{"compound": "monoclinic HfO₂", "system": "Lu_Hf–Ti_Hf pair, charge +1, spin 1, about C1 symmetry, nucleus: Hf with 7 O at 2.03 to 2.21 Å, 4.46 Å from the atom with the most spin", "method": "r²SCAN on HSE06 geometries", "remark": "hardly checked against measurements for such a metal; the isotropic part lacks core polarization", "¹⁷⁷Hf isotropic hyperfine parameter a_iso [MHz]": -8.87, "¹⁷⁷Hf anisotropic hyperfine parameter b (A∥ = a + 2b) [MHz]": 0.55}
{"compound": "W(001)/orthorhombic Hf₀.₅Zr₀.₅O₂/W(001) stack with 6.0 extra O atoms per nm²", "system": "added Al atom (bonded to 3 O at 1.82 to 1.88 Å and 2 W at 2.69 to 2.92 Å; 0.6 Å outside the electrode's outer plane that the polarization points towards) at Al on W's site (0.6 Å outside the electrode's outer plane that the polarization points towards) in a stack", "method": "r²SCAN ΔSCF", "remark": "atoms' shifts narrowly missed their lab check; one small model of the interface; the stack has a lower, rebuilt form; the oxide's binding energies are probably too high", "Al 2p CEBE (zero at EF, scale calibrated to one measured line) [eV]": 73.77}
{"compound": "lone Cu ad-atom on Nb(100)", "method": "r²SCAN+rVV10", "energy change on swapping places with a surface atom [eV]": 0.693}
{"compound": "GaAs (001) (clean, c(4x4) alpha phase)", "system": "reaction H2S(g) → SH* + H* (dissociative adsorption; SH goes to the Ga atom and H to the As atom) at the two atoms of one dimer (bare Ga and bare As), central dimer of the block, 1.28 nm² surface cell", "method": "transition-state theory on RPBE//r²SCAN+rVV10", "remark": "r2SCAN+rVV10 missed its lab check on barriers", "lg(r/s⁻¹) per free surface site, gas → TS, 1 Torr, 400 °C": -2.0, "lg(r/s⁻¹) per free surface site, gas → TS, 1 Torr, 550 °C": -1.2, "lg(r/s⁻¹) per free surface site, gas → TS, 1 Torr, 700 °C": -0.6}
{"compound": "near-interface V_Ga-2H complex at Al₂O₃ on GaN(0001)", "system": "in the GaN, 3.4 Å away from interface 1 with Al₂O₃, gallium face (0001)", "method": "HISS", "remark": "one site in one model; a metastable level in HSE06; the same calculation in HSE06 missed its lab check", "thermodynamic charge transition level ε(0/-1) referenced to the GaN valence band maximum [eV]": 1.54}
{"compound": "gas-phase ion-pair formation e⁻ + WO2(OtBu)2 → WO2(OtBu)⁻ + OtBu⁺ (rearranged) + e⁻", "method": "B2GP-PLYP-D3(BJ)//ωB97X-D3(BJ)", "remark": "not checked against measurements", "thermodynamic threshold energy at 0 K [eV]": 8.89}
{"compound": "a-GaZnO (Ga:Zn = 1:1)", "system": "Zn atom (bonded to 3 O; to 4 O without the defect; 3.84 Å from the defect) at an O vacancy holding two H (charge 0; as two H on metals; the missing O was bonded to 2 Ga and 1 Zn; nearest metals Ga at 1.7 Å, Ga at 2.9 Å, Ga at 3.1 Å, Zn at 3.6 Å and Ga at 3.7 Å)", "method": "HSE06 on r²SCAN geometries", "remark": "such values missed their lab check; a learned potential made the glass; includes a lasting rearrangement of the glass", "electric quadrupole interaction constant C_Q(⁶⁷Zn) [MHz]": 47.6}
{"compound": "single-layer WSe₂ with an amorphous Al₂O₃ overlayer", "system": "Al atom (bonded to 5 O at 1.83 to 1.99 Å; 1.8 Å from the defect's centre; 2.2 Å into the amorphous Al2O3 from the interface) at an O dangling bond (backed by one Al) (charge -1; 1.4 Å into the amorphous Al2O3 from the interface) in a stack", "method": "HSE06 ΔSCF on HSE06+D3(BJ) geometries", "remark": "atoms' shifts narrowly missed their lab check; one small model of the interface; includes a wider rearrangement of the stack; a bond of the stack has broken; the frozen core made Al's shifts 12% off in test molecules", "Al 2p binding energy shift with respect to the same atom without the defect [eV]": 0.14}
{"compound": "HfAl₂O₅ glass", "system": "one Ne atom, at one cell's bottleneck, in a ring of 2 Al, 2 Hf and 4 O atoms, centred 1.65 Å from the nearest atom of the undisturbed glass, closest contact Ne to Al 2.15 Å", "method": "PBE0-D3(BJ) on r²SCAN+rVV10 geometries", "remark": "not checked against measurements; a learned potential made the glass", "energy barrier for permeation from the gas phase to the highest saddle point on the most favourable path through the glass [eV]": 3.18, "activation energy for diffusion, from the most stable site to the top of the easiest path through the glass [eV]": 2.51}
{"compound": "amorphous SiO₂ with 4.1 OH/nm²", "system": "band of the antisymmetric C-H stretch of CH3 bonded to Si (4 modes per cell) at the reacting site after the step O-H* + SiMe3(OMe) → O-SiMe2(OMe)* + CH4, in-plane cell area of 1.5 nm²", "method": "PBEsol", "remark": "not checked against measurements; one small patch, and a learned potential made the glass; the product may have lower forms", "IR band intensity per simulation cell (electric field along the surface normal) [km/mol]": 3.1}
{"compound": "beta-Ga₂O₃", "space_group": "C2/m", "system": "Li_Ga–N_O pair, charge state +2, S = 1/2, at the Ga site coordinated by 4 O (mean bond length 1.84 Å) and the O site coordinated by 3 Ga (mean bond length 1.87 Å), approximately C1 symmetry", "method": "HSE06", "integrated spin density summed over all Ga sites [electrons]": 0.02, "integrated spin density summed over all Li sites [electrons]": 0.02, "integrated spin density summed over all N sites [electrons]": 0.56, "integrated spin density summed over all O sites [electrons]": 0.40}
{"compound": "monoclinic ZrO₂", "system": "Al_Zr–Hf_Zr pair, charge -1, atom: Al with 6 O at 1.86 to 2.13 Å, part of the defect", "method": "r²SCAN ΔSCF", "remark": "such values missed their lab check, which had only other elements", "Al 2p BE shift referenced to the aluminum-on-zirconium defect with charge -1 [eV]": 0.01, "Al 2p initial-state CLS vs. Al_Zr (q = -1) [eV]": 0.01, "final-state screening term in ΔEB(Al 2p) relative to Al_Zr(q = -1) [eV]": 0.00}
{"compound": "orthorhombic antipolar Hf₀.₅Zr₀.₅O₂ (space group No. 61, Pbca) containing calcium on 3.12% and tungsten on 3.12% of its cation sites", "system": "stress-free, Hf₁₅Zr₁₅CaWO₆₄ SQS supercell, one configuration", "method": "r²SCAN+rVV10", "remark": "not checked against measurements", "relative energy with respect to the ferroelectric Pca2_1 phase [meV per formula unit]": -17.3}
{"compound": "Mo-site Cu at the commensurate tetragonal MoSi₂(110)/TiN(111) heterointerface, N-terminated on the TiN side", "system": "one impurity atom per 0.71 nm², near-coincidence match of 4:9 surface cells, in-plane rotation 0.1°, misfit accommodated by straining TiN 0.9% and 0.6%", "method": "PBEsol", "remark": "the same calculation in r2SCAN missed its lab check; an idealized interface, with no sites tried inside the TiN; the fracture surfaces are metastable", "Δ(2γ_int) per solute atom in the Rice-Wang model, solute on the MoSi₂ fracture surface (negative = embrittling) [eV]": -1.90}
{"compound": "w-AlN", "system": "K_Al, total spin moment of 0 μB in the +2 charge state and 1 μB in the +1 charge state", "method": "HSE06 + one-dimensional multiphonon theory", "remark": "the spin is unsure; may be a broken-symmetry spin state; the carrier changes its orbital on the way; such values missed their lab check badly, and real capture can be far faster", "direct multiphonon hole capture cross-section at 300 K, charge state +1 [cm²]": 5.2e-18, "direct multiphonon hole capture cross-section at 150 K, charge state +1 [cm²]": 7.1e-19, "direct multiphonon hole capture cross-section at 450 K, charge state +1 [cm²]": 1.2e-17, "Cp (300 K, direct multiphonon capture, defect charge q = +1 before capture) [cm³/s]": 4.9e-11, "activation energy of the hole capture cross section near 300 K for charge state +1 [eV]": 0.06}
{"compound": "RhSi", "space_group": "Pnma", "system": "vacancy-assisted W migration, substitutional on the Rh site, paired with a Rh vacancy, b < a < c setting, chemical potentials limited by the elemental phases or spontaneous vacancy formation, competing compounds neglected", "method": "optB86b-vdW on r²SCAN geometries", "remark": "the same calculation in r2SCAN missed its lab check; an upper bound; diffusion in real samples may be far faster", "Rh-rich activation energy for diffusion via equilibrium vacancies [eV]": 5.15, "Si-rich activation energy for diffusion via equilibrium vacancies [eV]": 3.58}
{"compound": "PtAl₂", "space_group": "Fm3̄m", "system": "C1 (fluorite) structure, fully relaxed tensile deformation in the [210] direction", "method": "r2SCAN", "remark": "past the first instability in r2SCAN", "lateral strain ε_lat parallel to [001] at 10% axial extension [%]": -3.7, "lateral strain ε_lat parallel to [001] at 12.5% axial extension [%]": -4.7, "lateral strain ε_lat parallel to [001] at 15% axial extension [%]": -5.5, "lateral strain ε_lat parallel to [001] at 17.5% axial extension [%]": -6.1, "lateral strain ε_lat parallel to [001] at 20% axial extension [%]": -6.8, "lateral strain ε_lat parallel to [001] at 22.5% axial extension [%]": -7.3}
{"compound": "amorphous Ga-Zn oxide (Ga:Zn = 1:2)", "system": "Zn atom (bonded to 4 O; 3.95 Å from the defect) at an O vacancy holding two H (charge +2; as one H on metal and a hydroxyl; the missing O was bonded to 1 Ga and 3 Zn; nearest metals Ga at 1.7 Å, Zn at 2.3 Å, Zn at 2.8 Å, Zn at 3.0 Å and Zn at 3.4 Å)", "method": "r2SCAN", "remark": "not checked against measurements; a learned potential made the glass; without the cell's charged background, about 0.2 eV higher per unit of positive charge; with the core hole its sign may differ", "initial-state Zn 1s binding energy relative to the average for zinc in the defect-free film [eV]": 0.48, "initial-state ΔBE(Zn 1s) vs. the same atom without the defect [eV]": 0.01}
{"compound": "a-In–Ga–Zn–O with cation ratio In:Ga:Zn = 10:1:1", "system": "O atom (bonded to 4 In; 3.55 Å from the defect) at an O vacancy (charge 0; the missing O was bonded to 3 In; nearest metals In at 2.1 Å, In at 2.2 Å, In at 2.8 Å, In at 3.6 Å and In at 3.6 Å)", "method": "LAK on r²SCAN geometries", "remark": "such values missed their lab check; a learned potential made the glass; it may ionize in a larger cell; includes a lasting rearrangement of the glass; the sign means little, as η is near 1", "C_Q(¹⁷O) [MHz]": 0.81}
{"compound": "antiparallel bilayer of CdI2-type ZnBr2 on SnSe2 in AbC CbA stacking", "system": "site letters run upward, cations lowercase and anions uppercase, layers constrained to equal in-plane lattice constants", "method": "optB86b-vdW", "remark": "not checked against measurements; sensitive to the choice of valence shells", "E_tot − E_tot(AbC AcB stacking) [meV per unit cell]": 68.04, "perpendicular distance between facing atomic planes of neighbouring layers [angstrom]": 3.816}
{"compound": "bare bixbyite In2O3(111)", "system": "O atom (bonded to C, and to In of the surface) of intact adsorbed acetic acid, coverage 0.56 per nm²", "method": "HSE06 ΔSCF on r²SCAN+rVV10 geometries", "remark": "not checked against measurements; at best metastable, as a reacted form is lower", "O 1s BE shift (reference: O attached to C in AcOH vapor) [eV]": -3.08}
{"compound": "anatase TiO2", "space_group": "I41/amd", "system": "Mn on Ti's site, net spin 2 μB at charge +1 and 3 μB at charge 0", "method": "r2SCAN", "remark": "the same atoms are lower as another defect; the spin is unsure; may be a broken-symmetry spin state; the host also self-traps holes; such energies were too low in their lab check", "vertical hole photoionization energy of the defect in charge state +1 [eV]": 1.07}
{"compound": "Rh monomer at an A step (square microfacet) on Pt(111)", "method": "transition-state theory on RPBE with PBEsol's prefactor", "remark": "the same calculation in r2SCAN+rVV10 missed its lab check on barriers; functionals disagree on its spin", "hopping rate per path for step descent at 25 °C [s⁻¹]": 13000, "hopping rate per path for step descent at 100 °C [s⁻¹]": 590000, "hopping rate per path for step descent at 250 °C [s⁻¹]": 4.6e+07, "hopping rate per path for step descent at 400 °C [s⁻¹]": 5.2e+08}
{"compound": "α-Al₂O₃", "space_group": "R3̄c", "system": "Au_Al, charge -1, spin 1/2, about C1 symmetry, nucleus: O with 3 Al at 1.82 to 1.95 Å and 1 Au at 2.28 Å, 2.28 Å from the atom with the most spin", "method": "HSE06", "¹⁷O HFC principal value Aii (lowest in magnitude) [MHz]": -31.9, "¹⁷O A-tensor eigenvalue of intermediate magnitude [MHz]": -32.0, "oxygen-17 hyperfine interaction tensor eigenvalue farthest from zero [MHz]": -81.9, "core-polarization contribution to the ¹⁷O isotropic hyperfine coupling constant [MHz]": 13.3}
{"compound": "monolayer H-terminated Ge(111) (one H per top Ge atom) after uptake of a further 6.4 H atoms per nm²", "system": "removal of one surface atom as GeH4(g), surface area of 1.25 nm² per cell", "method": "rev-vdW-DF2//r²SCAN+rVV10", "remark": "not checked against measurements; a rebuilt layer, which a real surface needn't reach; an upper bound", "minimum removal energy over the sites sampled, any ligands coming from the surface [eV]": 0.65}
{"compound": "ordered In₀.₅Al₀.₅P", "space_group": "P4̄m2", "system": "Zr_In", "method": "HSE06", "remark": "less sure for a partly filled d or f shell; a lower state may be missing; this method missed its lab check", "(+/0) donor level above the valence band [eV]": 1.47, "donor ionization energy (+/0) [eV]": 0.79}
{"compound": "hfac⁺ (rearranged) + SnCl₃ + 2 e⁻ dissociative-ionization channel of e⁻ + SnCl₃(hfac) in the gas phase", "system": "hfac: hexafluoroacetylacetonato", "method": "r²SCAN-D4//ωB97X-D3(BJ)", "remark": "not checked against measurements", "thermodynamic threshold energy at 0 K [eV]": 13.01}
{"compound": "unpassivated Si(111) surface in the 2×2 adatom–rest-atom structure", "system": "C atom (in CH3In; bonded to 3 H and In) of reacted InMe3 (split into CH3In (on Si) and 2 × CH3 (on Si)), coverage = 0.65/nm2", "method": "r²SCAN ΔSCF on r²SCAN+rVV10 geometries", "remark": "its lab check passed, but had no case like this; the real surface's full reconstruction is left out; other products may be lower", "C 1s binding energy (referenced to the vacuum level of the adsorbate-free surface, calibrated to one measured line) [eV]": 288.12}
{"compound": "InGaZnO₄ (amorphous, quench rate = 270 K/ps)", "system": "O atom (neighbours Ga at 1.80 Å (which has 4 O), Zn at 1.93 Å (4 O), In at 2.25 Å (6 O)), pristine structure from quench run 4, 1 eV line broadening, absolute energy scale set by the measured peak of ZnO", "method": "r²SCAN with a full core hole", "remark": "not checked against measurements; a learned potential made the glass", "absolute height of the 1st of 3 peaks in the oxygen K-edge absorption spectrum [Mb]": 0.91, "maximum cross-section σ_max of O K-edge absorption peak 2 of 3 [Mb]": 0.81, "O K-edge absorption cross section at the 3rd of 3 peaks [Mb]": 0.44}
{"compound": "lone Na ad-atom on Ir(111)", "method": "PBEsol", "remark": "the same calculation in r2SCAN+rVV10 missed its lab check on barriers", "lowest hopping diffusion barrier [eV]": 0.020}
{"compound": "β-Si₃N₄", "system": "Al_Si–C_Si pair, lowest-energy configuration for each charge state", "method": "HSE06", "remark": "the supercell may bias an open shell's anisotropy; not checked against measurements", "minimum principal component of the elastic dipole tensor for q = 0 (positive = expansive) [eV]": -12.1, "second-largest principal component of the elastic dipole tensor for charge state 0 (positive if the defect expands the lattice) [eV]": -2.8, "P1 in the 0 charge state (elastic dipole principal values ordered P1 ≥ P2 ≥ P3, positive for dilatation of the crystal) [eV]": 12.5}
{"compound": "amorphous Na2Si2O5", "system": "one N2 molecule, at one cell's bottleneck, centred 0.74 Å from the nearest atom of the undisturbed glass, closest contact N to Na 2.34 Å", "method": "r²SCAN+rVV10", "remark": "not checked against measurements; a learned potential made the glass; bonds of the glass change; what the saddle joins is unconfirmed; the barrier is only a lower bound for its path; one of the path's saddles is unconfirmed, so the barrier may be too low; a lower path may be missing", "energy barrier for permeation from the gas phase to the highest saddle point on the most favourable path through the glass [eV]": 1.13, "activation energy for diffusion, from the most stable site to the top of the easiest path through the glass [eV]": 1.23, "change in the permeation barrier due to zero-point motion [eV]": 0.05}